{"formula": "Sr2VO4I", "sg": "Pbcm, #57", "xc": "DFT (r2SCAN)", "shear modulus [GPa]": 30, "Young's modulus [GPa]": 78}
{"formula": "(201) MnCo5Pt4 surface", "sg": "C2, #5", "xc": "DFT (r2SCAN)", "surface energy [J/m2]": 1.94}